First-principles data

r2SCAN+rVV10 gives a Cl atom (bonded to 3 Co of the surface; one of 3 alike) of the adsorbed product of the step MoCl3* → MoCl2* + Cl* (earlier: MoCl5 dissociates at its bond to Cl, then the fragment gives Cl to the face) on adsorbate-free Co (0001) facet (adsorbed at an areal density of 1.19/nm²) (remark: the product may have lower forms) a length of the Cl-Co bond to the substrate of 2.34 angstrom and a height along the surface normal, measured from the adsorbate-free slab's topmost heavy atom of 1.9 angstrom.